Compound  Functional  Remark  Result
the gas-phase reaction CH3N(CH3)CH2CH2NCH2 → HN(CH3)2 + CH2CHNCH2  RPBE//PBE0-D3(BJ)  the same calculation in ωB97M-V missed its lab check on main-group barriers  activation enthalpy at 298 K (one step) 193.1 kJ/mol
abstraction reaction GeCl4 + CH3 → GeCl3 + CH3Cl in the gas phase  PBE0-D3(BJ)//ωB97X-D3(BJ)  the same calculation in ωB97M-V missed its lab check on activation energies  activation enthalpy at 298 K (from separated reactants, doublet path) 52.5 kJ/mol
metathesis reaction GaF3 + SiH2Cl2 → GaClF2 + SiH2ClF in the gas phase  r2SCAN-D4//ωB97X-D3(BJ)  not checked against measurements  activation enthalpy at 298 K (from separated reactants, singlet path) -38.9 kJ/mol
metathesis reaction SiH(CH3)3 + AlH3 → SiH2(CH3)2 + AlH2(CH3) in the gas phase  CCSD(T)//ωB97X-D3(BJ)  not checked against measurements  activation enthalpy at 298 K (from separated reactants, singlet path) 82.7 kJ/mol